First-principles data

formula  symmetry  theory  remark  result
NaGeAs  P63mc  B3PW91  -  theoretical min. direct gap 1.565 eV
NaK2F3  I4/mmm  LDA  without LO-TO splitting  highest phonon wavenumber at q = 0 (without LO–TO splitting) 335 cm^-1
NiTiHf₂  P4mm  HSE  -  theoretical band-gap energy 0.00 eV
Pb₃STeSe  Cmcm  optB86b-vdW  doubtful: the cell and its end members may not have kept one structure  Pb₃SSe₂–Pb₃STe₂ mixing energy (I4/mmm endmembers as reference) 15.03 meV atom⁻¹